DFT results

1. orthorhombic indium aluminum phosphide (InAl2P3) [No. 44], under 2 GPa pressure: PET-OMAD-S (machine-learned potential) cell volume per atom 21 Å^3/atom
2. orthorhombic barium tin sulfide (Ba3SnS4) [No. 25]: HSE12s+SOC theoretical Eg (direct) 1.246 eV, mh* (harmonic average over directions) 0.589 m_0
3. ZrCuPdAl [F-43m]: MS1 density of states within about 0.2 eV of the Fermi energy 0.402 states/eV per atom, average Fermi velocity 4.639 10⁵ m/s
4. cubic cesium silver bismuth bromide (Cs2AgBiBr6) [No. 225], under 2 GPa pressure: LDA cell volume per atom 32 Å^3/atom
5. tetragonal beryllium lithium bromide (BeLi2Br4) [No. 121]: HSE06 theoretical band-gap energy 6.3 eV
6. InGa2N3 [P3m1]: SevenNet-l3i5 (machine-learned potential) (remark: without LO-TO splitting) highest optical phonon frequency at Γ 643 cm-1
7. monoclinic Al3BN2Sb2 [No. 8]: r²SCAN mass density 4.720 g/cm3, mean nearest-neighbour distance 1.930 Å, unit-cell parameter a 13.20 Å, unit-cell edge length b 3.403 Å, lattice constant c 6.324 Å, β (conventional cell) 115.8 °
8. tetragonal cesium rubidium rhenium oxide (CsRb2ReO4) [No. 82], +1.6% isotropic strain within the (001) plane: OFR2 cell volume per atom 22 Å^3/atom